Computed values

When orthorhombic SrCaCuGe2Si [Fmmm] is calculated with v2-sregTM, the DOS near E_F (about ±0.4 eV) is 0.239 states/eV per atom.
We ran r2SCAN on a Zn substitutional on Fe (Zn_Fe) in tetragonal manganese iron silicide (MnFeSi2) [P4/mmm] (1 of 8 replaced) and found that its energy of substitution is 1.8 eV.
We ran GAM on the (10-10) surface of hexagonal americium chloride (AmCl3) [P6_3/m] (12.7-Å-thick slab) (remark: doubtful) and found that its DOS near E_F (about ±0.2 eV) is 1.697 states/eV per atom and its spin polarization near E_F is 100 %.
When Ga substituting for Zn (next to 6 Ag and 2 Au) in AuAg5Zn6 [Cmmm] (1 in 18) is calculated with SG4 (remark: doubtful: it includes the strain energy of another functional's geometry), the energy of substitution is 0.1 eV.